DFT results

LiInS$_{2}$ (Pmc2$_{1}$) by DD-r2SCANH with spin-orbit coupling -> excess of the least direct gap over the band gap by DD-r2SCANH 0.00 eV
HP-RbB$_{3}$O$_{5}$ by DD-r2SCANH with spin-orbit coupling -> excess of the least direct gap over the band gap by DD-r2SCANH 0.00 eV
Li$_{5}$TaO$_{5}$ (C2/m) by DD-r2SCANH with spin-orbit coupling -> excess of the least direct gap over the band gap by DD-r2SCANH 0.07 eV
Ac$_{3}$GaO$_{6}$ (P2$_{1}$/c) by DD-r2SCANH with spin-orbit coupling -> excess of the least direct gap over the band gap by DD-r2SCANH 0.28 eV
CuAuH2S2 (P2/c) by DD-r2SCANH with spin-orbit coupling -> excess of the least direct gap over the band gap by DD-r2SCANH 0.58 eV
Na$_{2}$AgAs (Cmcm) by DD-r2SCANH with spin-orbit coupling -> excess of the least direct gap over the band gap by DD-r2SCANH 0.00 eV
PbLuInS$_{4}$ (Pnma) by DD-r2SCANH with spin-orbit coupling -> excess of the least direct gap over the band gap by DD-r2SCANH 0.41 eV
cadmium dolomite (MgCd(CO$_{3}$)$_{2}$) by DD-r2SCANH with spin-orbit coupling -> excess of the least direct gap over the band gap by DD-r2SCANH 0.77 eV
SrCd(TeO3)2 (P1) by DD-r2SCANH with spin-orbit coupling -> excess of the least direct gap over the band gap by DD-r2SCANH 0.14 eV
SbSBr (Pnma) by DD-r2SCANH with spin-orbit coupling -> excess of the least direct gap over the band gap by DD-r2SCANH 0.13 eV
PbI$_{2}$ (P$\bar{6}$2m) by DD-r2SCANH with spin-orbit coupling -> excess of the least direct gap over the band gap by DD-r2SCANH 0.41 eV
dolomite-type SrSn(BO$_{3}$)$_{2}$ (R$\bar{3}$) by DD-r2SCANH with spin-orbit coupling -> excess of the least direct gap over the band gap by DD-r2SCANH 0.52 eV
KLiTe (P4/nmm) by DD-r2SCANH with spin-orbit coupling -> excess of the least direct gap over the band gap by DD-r2SCANH 0.00 eV
CsAsTeO$_{6}$ (P312) by DD-r2SCANH with spin-orbit coupling -> excess of the least direct gap over the band gap by DD-r2SCANH 0.31 eV
Li$_{2}$HF (P3m1) by DD-r2SCANH -> excess of the least direct gap over the band gap by DD-r2SCANH 0.07 eV
LiLuZnN$_{2}$ (P3m1) by DD-r2SCANH with spin-orbit coupling -> excess of the least direct gap over the band gap by DD-r2SCANH 0.00 eV